First-principles data

HeTi12Ge4 (No. 2), spin polarisation off / r²SCAN / V/N: 16 Å^3/atom